Computed values

According to transition-state theory on RPBE with r2SCAN+rVV10's prefactor, a single Ir adatom on Cu(111) under 1.5% of biaxial tension (remark: not checked against measurements; functionals disagree on its spin; only a scale, as the barrier is under 3 kT) has a per-path rate constant for hopping in the lowest-barrier direction at 25 °C of 8.1e+10 s⁻¹, a per-path rate constant for hopping in the lowest-barrier direction at 100 °C of 1.5e+11 s⁻¹, a per-path rate constant for hopping in the lowest-barrier direction at 250 °C of 2.9e+11 s⁻¹ and a per-path rate constant for hopping in the lowest-barrier direction at 400 °C of 4.2e+11 s⁻¹.
According to transition-state theory on PBEsol with r2SCAN+rVV10's prefactor, a single Pd adatom on the Mo(110) surface (remark: the same calculation in r2SCAN+rVV10 missed its lab check on barriers) has a per-path rate constant for hopping in the lowest-barrier direction at 25 °C of 26000 s⁻¹, a per-path rate constant for hopping in the lowest-barrier direction at 100 °C of 930000 s⁻¹, a per-path rate constant for hopping in the lowest-barrier direction at 250 °C of 5.5e+07 s⁻¹ and a per-path rate constant for hopping in the lowest-barrier direction at 400 °C of 5.2e+08 s⁻¹.
At the transition-state theory on r2SCAN+rVV10 level, an isolated Y adatom on single-layer MoS2 (remark: this method missed its lab check on barriers; the search for paths was incomplete; a saddle lies slightly off the traced path) shows a per-path rate constant for hopping in the lowest-barrier direction at 25 °C of 6.3e+06 s⁻¹, a per-path rate constant for hopping in the lowest-barrier direction at 100 °C of 9.5e+07 s⁻¹, a per-path rate constant for hopping in the lowest-barrier direction at 250 °C of 2.1e+09 s⁻¹ and a per-path rate constant for hopping in the lowest-barrier direction at 400 °C of 1.2e+10 s⁻¹.
At the transition-state theory on r2SCAN+rVV10 level, an isolated Ru adatom on W(110) whose top layer contains Si at a fraction of 1/4 (remark: not checked against measurements; the added element's arrangement is assumed) shows a per-path rate constant for hopping in the lowest-barrier direction at 25 °C of 2.4e-07 s⁻¹, a per-path rate constant for hopping in the lowest-barrier direction at 100 °C of 0.0017 s⁻¹, a per-path rate constant for hopping in the lowest-barrier direction at 250 °C of 40 s⁻¹ and a per-path rate constant for hopping in the lowest-barrier direction at 400 °C of 11000 s⁻¹.
According to transition-state theory on r2SCAN+rVV10 with PBEsol's prefactor, a single Cu adatom on Rh(111) under 3% of biaxial compression (remark: not checked against measurements; the slab's magnetism may be an artefact) has a per-path rate constant for hopping in the lowest-barrier direction at 25 °C of 2.7e+10 s⁻¹ and a per-path rate constant for hopping in the lowest-barrier direction at 100 °C of 6.4e+10 s⁻¹.
According to transition-state theory on RPBE with PBEsol's prefactor, a single H adatom on the Ti(0001) surface (remark: the same calculation in r2SCAN+rVV10 missed its lab check on barriers) has a per-path rate constant for hopping in the lowest-barrier direction at 25 °C of 2.2e+09 s⁻¹, a per-path rate constant for hopping in the lowest-barrier direction at 100 °C of 1.3e+10 s⁻¹, a per-path rate constant for hopping in the lowest-barrier direction at 250 °C of 1.1e+11 s⁻¹ and a per-path rate constant for hopping in the lowest-barrier direction at 400 °C of 3.4e+11 s⁻¹.
According to transition-state theory on HSE06//r2SCAN+rVV10 with r2SCAN+rVV10's prefactor, a single F adatom on clean AlN(10-10) (remark: the same calculation in r2SCAN+rVV10 missed its lab check on barriers; the prefactor is assumed, and may be tenfold off) has a per-path rate constant for hopping in the lowest-barrier direction at 25 °C of 0.57 s⁻¹, a per-path rate constant for hopping in the lowest-barrier direction at 100 °C of 310 s⁻¹, a per-path rate constant for hopping in the lowest-barrier direction at 250 °C of 430000 s⁻¹ and a per-path rate constant for hopping in the lowest-barrier direction at 400 °C of 2.4e+07 s⁻¹.
At the transition-state theory on PBEsol with r2SCAN+rVV10's prefactor level, a single Cl adatom on the Pt(111) surface (remark: the same calculation in r2SCAN+rVV10 missed its lab check on barriers) shows a per-path rate constant for hopping in the lowest-barrier direction at 25 °C of 5.7e+06 s⁻¹, a per-path rate constant for hopping in the lowest-barrier direction at 100 °C of 1e+08 s⁻¹, a per-path rate constant for hopping in the lowest-barrier direction at 250 °C of 2.8e+09 s⁻¹ and a per-path rate constant for hopping in the lowest-barrier direction at 400 °C of 1.7e+10 s⁻¹.
According to transition-state theory on r2SCAN+rVV10, a single Ru adatom on bare TaC(100) (remark: this method missed its lab check on barriers) has a per-path rate constant for hopping in the lowest-barrier direction at 25 °C of 9e+08 s⁻¹, a per-path rate constant for hopping in the lowest-barrier direction at 100 °C of 3.2e+09 s⁻¹ and a per-path rate constant for hopping in the lowest-barrier direction at 250 °C of 1.3e+10 s⁻¹.
At the transition-state theory on r2SCAN+rVV10 with PBEsol's prefactor level, a single Cu adatom on the Ru(10-10) surface (remark: this method missed its lab check on barriers; the slab's magnetism may be an artefact) shows a per-path rate constant for hopping in the lowest-barrier direction at 25 °C of 1.1e+08 s⁻¹, a per-path rate constant for hopping in the lowest-barrier direction at 100 °C of 9.2e+08 s⁻¹, a per-path rate constant for hopping in the lowest-barrier direction at 250 °C of 1.1e+10 s⁻¹ and a per-path rate constant for hopping in the lowest-barrier direction at 400 °C of 4.3e+10 s⁻¹.
At the transition-state theory on r2SCAN+rVV10 level, an isolated Cl adatom on single-layer WSe2 (remark: this method missed its lab check on barriers; the prefactor is assumed, and may be tenfold off; only a scale, as the barrier is under 3 kT) shows a per-path rate constant for hopping in the lowest-barrier direction at 250 °C of 6.1e+11 s⁻¹ and a per-path rate constant for hopping in the lowest-barrier direction at 400 °C of 1.5e+12 s⁻¹.
According to transition-state theory on r2SCAN+rVV10 with RPBE's prefactor, an isolated Cu adatom on Co(0001) whose top layer contains Zr at a fraction of 1/4 (remark: not checked against measurements; the added element's arrangement is assumed) has a per-path rate constant for hopping in the lowest-barrier direction at 25 °C of 1.1 s⁻¹, a per-path rate constant for hopping in the lowest-barrier direction at 100 °C of 360 s⁻¹, a per-path rate constant for hopping in the lowest-barrier direction at 250 °C of 270000 s⁻¹ and a per-path rate constant for hopping in the lowest-barrier direction at 400 °C of 1.1e+07 s⁻¹.
At the transition-state theory on RPBE with r2SCAN+rVV10's prefactor level, an adsorbed Mo monomer on compressively strained Ta(110) (1.5%, biaxial) (remark: not checked against measurements) shows a per-path rate constant for hopping in the lowest-barrier direction at 25 °C of 760 s⁻¹, a per-path rate constant for hopping in the lowest-barrier direction at 100 °C of 64000 s⁻¹, a per-path rate constant for hopping in the lowest-barrier direction at 250 °C of 1e+07 s⁻¹ and a per-path rate constant for hopping in the lowest-barrier direction at 400 °C of 1.6e+08 s⁻¹.
At the transition-state theory on RPBE with rev-vdW-DF2's prefactor level, a single O adatom on bare tetragonal W2N(001), of the β-Mo2N type (remark: the same calculation in r2SCAN+rVV10 missed its lab check on barriers; the surface is metastable, as it has a lower form) shows a per-path rate constant for hopping in the lowest-barrier direction at 25 °C of 23 s⁻¹, a per-path rate constant for hopping in the lowest-barrier direction at 100 °C of 4200 s⁻¹, a per-path rate constant for hopping in the lowest-barrier direction at 250 °C of 1.6e+06 s⁻¹ and a per-path rate constant for hopping in the lowest-barrier direction at 400 °C of 4.5e+07 s⁻¹.
At the transition-state theory on PBEsol with r2SCAN+rVV10's prefactor level, Ir adatom (single) on Ir(111), top layer Ir_3Zn in composition (remark: not checked against measurements; the added element's arrangement is assumed) shows a per-path rate constant for hopping in the lowest-barrier direction at 25 °C of 0.62 s⁻¹, a per-path rate constant for hopping in the lowest-barrier direction at 100 °C of 210 s⁻¹, a per-path rate constant for hopping in the lowest-barrier direction at 250 °C of 160000 s⁻¹ and a per-path rate constant for hopping in the lowest-barrier direction at 400 °C of 6.1e+06 s⁻¹.
At the transition-state theory on r2SCAN+rVV10 level, a single aluminum adatom on the hydrogen-terminated (111) surface of silicon (one hydrogen atom per top-layer atom) (remark: this method missed its lab check on barriers; the adatom is only metastable, as it can react with the surface; may depend on the cell and k-mesh; only a scale, as the barrier is under 3 kT) shows a per-path rate constant for hopping in the lowest-barrier direction at 25 °C of 2.8e+11 s⁻¹, a per-path rate constant for hopping in the lowest-barrier direction at 100 °C of 4.3e+11 s⁻¹, a per-path rate constant for hopping in the lowest-barrier direction at 250 °C of 6.8e+11 s⁻¹ and a per-path rate constant for hopping in the lowest-barrier direction at 400 °C of 8.9e+11 s⁻¹.